Hf3SiO8 (P2/m) was studied in B3LYP, where its calculated Eg^dir equals 4.897 eV.
Within DFT-PBEsol, KAlTi2O6 (Amm2) (constrained to the KAlZr2O6 lattice) is found to have a calculated Eg^dir of 3.015 eV.